In2PAs in Pm, Pm atomic arrangement with 56% mixed pairs | HSEsol (remark: doubtful: it includes the strain energy of another functional's geometry) | energy per atom referenced to the Pm-ordered phase with 44% unlike pairs: -1.805 meV atom⁻¹